DFT results

Q: What does transition-state theory on rev-vdW-DF2//r2SCAN+rVV10 (no better than guessing on published processes) give for the initial uptake of tetrakis(tert-butoxo)hafnium after the inhibitor 3-hexyne (100 Pa; a layer with a one-molecule gap in each cell wherever it stays) on bare Cu(111) versus amorphous HfO2 with 6.7 OH per nm² (precursor at 10 Pa) (remark: this method missed its lab check on sticking probabilities; first steps on ideal surfaces, not a film's selectivity; one patch of a glass that a learned potential made; the limits are for a further step that takes 1 s or no time; this approach missed its lab check on selectivity; uptake on Cu(111) is rough)?
A: The lower bound on the uptake rate on Cu(111) relative to that on HfO2 at 350 °C, as log10 is -9.4 and the upper limit of the common logarithm of the uptake rate on Cu(111) divided by that on HfO2, 350 °C is -5.1.